In experiments on Pd (fcc, Fm-3m), the mean surface energy is 2.1 J/m².
Task: estimate the optB88-vdW result for the (0001) face of dhcp Pd (film 11.3 angstroms in thickness).
Answer: surface energy per unit area 1.6 J m⁻²

Task: estimate the DFT (PBEsol) result for the (110) face of B2 FeRh (#221) (film 6.4 angstroms in thickness).
Answer: total magnetic moment per atom 2.1 μ_B/atom

Experiment gives CoSi2 (Fm-3m) a = 5.36 Å (fluorite, 298 K) and a density of 4.94 g/cm³ (cubic, theoretical density).
Task: estimate the DFT (PBE) result for CaF2-type CoSi2.
Answer: unit cell dimension a 5.359 Å, calculated density 4.969 g cm⁻³, average nearest-neighbor distance 2.320 Å and Co–neighbour distance averaged over the 8 closest atoms 2.320 Å

Task: estimate the MACE-MPA-0 (machine-learned potential) result for TiPd2Ag (Pmmn).
Answer: Hill-averaged shear modulus G_H 48.11 GPa and VRH Young's modulus 130.2 GPa

Q: What does r2SCAN meta-GGA give for an isolated sheet of Hf2Zr2S5Se3 (#8) (2-layer slab) (remark: doubtful)?
A: The electron effective mass is 0.40 m_0.

Q: What does DFT (PBE) give for the (110) face of zinc-blende SiGe (H-passivated thin film, t = 7.9 Å)?
A: The ionization potential is 4.6 eV.

Q: What does DFT-LDA give for the (11-20) face of CoPt2NiSi2 (#160) (film 3.9 angstroms in thickness) (remark: doubtful: it includes the strain energy of another functional's geometry)?
A: The surface energy per unit area is 2.3 J m⁻².

Q: What does RPBE give for the (110) face of NaAgO (#216) (film 4.0 angstroms in thickness)?
A: The ionization potential is 4.6 eV.

Task: estimate the vdW-DF2 result for the (100) surface of Cu2Sb (P4/nmm) (9.9 Å film).
Answer: electronic density of states near the Fermi level (within about 0.2 eV) 0.285 states/eV per atom

Q: What does DFT (PBEsol) give for Zn replacing Al (Zn_Al) (site 2 of 2) in InAlN2 (#156) (1-in-8 replacement)?
A: The substitutional energy is 3.7 eV.

Q: What does DFT (PBEsol) give for TaW3C4 (#221)?
A: The electronic density of states near the Fermi level (within about 0.4 eV) is 0.450 states/eV per atom, the Hill-averaged shear modulus G_H is 170.8 GPa, the VRH Young's modulus is 445.8 GPa and the maximum phonon frequency at Γ (simulation cell) is 633.9 cm⁻¹.

Task: estimate the PBE+D3(BJ) result for Fe replacing vanadium (Fe_V) in MoVS4 (#187) (1-in-4 replacement).
Answer: unit cell dimension a 3.122 Å, unit-cell parameter c 11.82 Å, average distance from the dopant site to its 6 nearest neighbors 2.282 Å and volume change per atom -1.310 %